First-principles data

formula; symmetry; system; observed; functional; result
Cd3Zn7Cl16; Pm; neutral Cd vacancy; -; r2SCAN+rVV10; change in net spin moment caused by a single vacancy 0.00 μ_B
Ga5Os2Si; #35; -; -; r2SCAN meta-GGA; "shear modulus 75 GPa; E-modulus 190 GPa"
arsenopyrite-type RuSbS; -; (001) surface; -; r2SCAN meta-GGA; γ_surf 1.2 J/m²
Ti3VO6; Pc; -; -; r2SCAN meta-GGA; enthalpy of formation -3.1 eV atom⁻¹
orthorhombic LISe; -; -; band gap 2.86 eV; r2SCAN+rVV10; calculated E_gap 2.1 eV
calcium magnesium nitride; #164; face: (0 0 1); -; r2SCAN meta-GGA; area fraction of {0001} facets in the Wulff shape 22 %
Bi2CaO4; #12; -; -; HSE06 hybrid DFT; calculated E_g^dir 3.92 eV
TaGaPb2O6; #146; (11-20) surface; -; r2SCAN meta-GGA; γ_surf 0.9 J/m²